Calculated properties

compound  symmetry  functional  permittivity at 633 nm (ε1)  permittivity at 633 nm (ε2)
HfRh₂Sn₂  Pmmn, No. 59  r2SCAN meta-GGA  3.8  15
NiRh3Pt4  I4/mmm  r2SCAN meta-GGA  -24  28
MgIn₄Sn₅  P4/mmm, No. 123  r2SCAN meta-GGA  -39  21
V₄Ga₂N  I4₁/amd, No. 141  r2SCAN meta-GGA  0.59  25
LaPd3Ga2  P6/mmm  r2SCAN meta-GGA  -4.0  14
Nb3In  P4/mmm  r2SCAN meta-GGA  5.8  30
K₃SnAs₃  Cm, No. 8  r²SCAN+rVV10  9.3  2.9
Ti₃Pd₄Sn₂  P3̄m1, No. 164  r2SCAN meta-GGA  3.7  18
La₃CuAg₂In₃  P6̄2m, No. 189  r2SCAN meta-GGA  -3.9  22
Sc₃ZnN  Pm3̄m, No. 221  r2SCAN meta-GGA  13  20
HfPd2Cu  Pmmn  r2SCAN meta-GGA  8.0  17
CaCuAu₄  C2/m, No. 12  r2SCAN meta-GGA  -8.6  13
Hf₆RuAs₂  P6̄2m, No. 189  r2SCAN meta-GGA  -1.2  23
TaNb₁₄Rh  Cmmm, No. 65  r2SCAN meta-GGA  -8.8  24
La2CoCuC  P4/mmm  r2SCAN meta-GGA  -0.77  18
CaNiCu₂  R3̄m, No. 166  r2SCAN meta-GGA  -4.6  15